Computed values

| Formula | Symmetry | System | Method | Remark | Result |
|---|---|---|---|---|---|
| cobalt aluminide | Pm-3m | V_Al–S complex, S next to 8 Co and 6 Al, including the vacancy's formation, S taken from H2S with release of H2, removed Al referred to the pure element | RPBE on rescaled r2SCAN geometries | not checked against measurements; run without spin, though r2SCAN would give the crystal moments | solution energy (without zero-point energy) 3.28 eV; solution energy (with zero-point energy from r2SCAN) 3.19 eV |
| Si36F8O68 model of FSG (SiOF) containing 7 atom % F | - | one Ar atom, at one cell's lowest site, centred 3.15 Å from the nearest atom of the undisturbed glass, closest contact Ar to F 3.17 Å | r2SCAN on r2SCAN+rVV10 geometries | not checked against measurements; the glass is a bond-switching model | solution energy (from the free gas, negative if bound) -0.09 eV |